At the PBEsol level, orthorhombic RuIrCo2Zn12 (space group Fmm2, #42) shows a density of states within about 0.4 eV of the Fermi energy of 0.439 states/eV per atom.

At the HSEsol level, Ga incorporated on the Al sublattice in trigonal LuAuAl (space group P31m, #157) (1/9 substitution) shows a density of states within about 0.4 eV of the Fermi energy of 0.395 states/eV per atom.

According to PET-OMAD-S (machine-learned potential), Ta incorporated on the Nb sublattice in Cr3Si-type triniobium aluminide (1/24 substitution) has a ΔE_sub of 0.0 eV.

At the r²SCAN level, Ir2Ni (space group Pnma) shows a calculated E_gap of 0.0 eV.

According to PBEsol, a neutral Sc-on-In antisite (site 3 of 3) in orthorhombic Sc2In3AlN6 (space group Pmm2, #25) (48-atom supercell, elemental reference states) has a defect formation enthalpy ΔH_f of -4.8 eV.

According to LDA, the hexagonal Ca3PtAl3Sn2(10-10) surface (space group P-62m, #189) (t_film = 18.8 Å) has a density of states within about 0.2 eV of the Fermi energy of 0.490 states/eV per atom.

At the PET-OMat-S (machine-learned potential) level, tetragonal Ti5S4 (space group I4/m, #87) (remark: without LO-TO splitting) shows a highest optical phonon frequency at Γ of 365 cm^-1.

At the PBEsol level, a neutral N interstitial in Nb8Mn (space group I4/mmm) (27-atom cell) (remark: doubtful) shows a density of states within about 0.4 eV of the Fermi energy of 0.914 states/eV per atom.

According to MACE-MPA-0+D3(BJ) (machine-learned potential), a neutral As-on-Al antisite (site 2 of 2) in orthorhombic In3Ga2Al3As8 (space group P222, #16) (32-atom supercell, elemental reference states) has a defect formation enthalpy ΔH_f of 1.9 eV.

According to rev-vdW-DF2, Sn incorporated on the Si sublattice (site 2 of 7) in triclinic Ge7Si7C2 (space group P1, #1) (1/14 substitution) has a calculated energy gap between occupied and unoccupied states of 0.000 eV.

At the PBEsol level, Hf incorporated on the Nb sublattice in cubic NbRhNi4 (space group F-43m, #216) (1/4 substitution) shows a density of states within about 0.4 eV of the Fermi energy of 1.232 states/eV per atom.

According to HSE06, Cu substituting for Cr in TaCrB4 (space group P6/mmm) (1 in 4) (remark: doubtful) has a ΔE_sub of 2.0 eV.